Crystal  Symmetry  Case  Functional  Remark  Result
V7SiAl4C4  Aem2  dopants on mutually distant sites  optB88-vdW  -  D(E) averaged from about 0.4 eV below to about 0.4 eV above EF 0.567 states/eV per atom
B6PAs3Sb2  P3m1  neutral O_i, relative to the pure elements, supercell of 48 atoms  SCAN+rVV10  doubtful: it includes the strain energy of another functional's geometry  formation energy E_f -2.3 eV
CoCu5Al4  C2/m  neutral Co-on-Cu antisite (next to 5 Al, 2 Co and 4 Cu), 30-atom cell  DFT-r2SCAN  -  mean radial displacement of the defect's first coordination shell (positive outward) -0.024 Å; maximum atomic displacement in the host lattice 0.125 Å
Y3Ni2AuIn3  P31m  Sc substituting for Y, 1 in 9  DFT-PBEsol  -  D(E) averaged from about 0.4 eV below to about 0.4 eV above EF 0.626 states/eV per atom
BaAg2GaGe  P4/nmm  -  PBEsol+D3(BJ)  doubtful: it includes the strain energy of another functional's geometry  enthalpy of formation -0.3 eV/atom
SrTeO3 (strontium tellurite)  P21/c  -  DD-r2SCANH  -  calculated widest band gap in the vicinity of the Fermi level 6.443 eV; calculated HOMO-LUMO energy gap ΔEHL 6.443 eV
CsRbPbCd2Se4  Cm  -  DFT (LDA)  -  calculated E_gap 1.2 eV
Ba2RuInO6  Fm-3m  -  r2SCAN+D3(BJ)  not the ground state  calculated widest band gap in the vicinity of the Fermi level 1.103 eV; calculated HOMO-LUMO energy gap ΔEHL 1.103 eV